Calculated properties

Task: estimate the r2SCAN result for Nb2MoW [Imm2].
Answer: crystal density 11.58 g/cc, average nearest-neighbor distance 2.786 Å, average distance between W and its 8 nearest neighbours 2.788 Å and average distance between Mo and its 8 nearest neighbours 2.788 Å